DFT results

| crystal | symmetry | case | experiment | functional | remark | result |
|---|---|---|---|---|---|---|
| ZrAuCu4 | #216 | ε_biax = +0.8% in the (111) plane | - | PBEsol | without LO-TO splitting | top zone-centre optical mode 331 cm-1 |
| Al5As2P3 | #160 | ε_biax = +1.5% in the (0001) plane | - | r²SCAN | - | relative change in the (0001) interplanar spacing -0.725 % |
| Fe2P | I4/mcm | - | Fe2P (P-62m): formation enthalpy -160.3 kJ/mol (298 K, relative to white phosphorus) | SOGGA | - | ΔE_f -0.44 eV/atom |
| FrCs3Pt2H4 | Amm2 | - | - | r²SCAN | doubtful | direction-averaged hole mass m_h (harmonic mean) 1.265 mₑ |
| Ru3Ga | #225 | - | - | PBEsol | - | density of states within about 0.2 eV of the Fermi energy 0.898 states/eV per atom; Fermi-surface average of v_F 2.315 10⁵ m/s; spin polarization near E_F -12.88 %; largest atomic spin magnetic moment 0.923 Bohr magnetons |
| bixbyite In2O3 | Ia-3 | - | - | PBEsol | - | lowest ω_opt(Γ) (< 0 if imaginary) 94.66 cm-1; Δn (n_e − n_o) 0.000 |
| Cs2TlGaSe6 | #8 | - | - | HISS | - | electron effective mass m* 0.30 mₑ |
| InAl7As5P3 | #160 | - | - | PBEsol | - | lowest ω_opt(Γ) (< 0 if imaginary) 32.10 cm-1 |
| MgCu6In | #187 | - | - | HSE06 | - | volume 13.9 Å³/atom |
| Sr3Hf2PbO9 | P-3m1 | - | - | HSE06 | - | theoretical bandgap energy 4.89 eV |
| TiVRhGa | #216 | - | - | OFR2 | - | magnetic moment per atom 0.75 μ_B/atom |
| La3H3I2ClBr3 | #8 | - | - | HISS+SOC | - | theoretical bandgap energy 4.83 eV |